Formula	Symmetry	Case	Functional	Highest spin magnetic moment among all atomic sites [μB]
tolbachite (CuCl2)	-	2D sheet, 3 ML	PBE+D3(BJ)	0.498
MnCrAl2O4Cl4	Fmm2	2D sheet, number of layers: 1	rVV10	3.234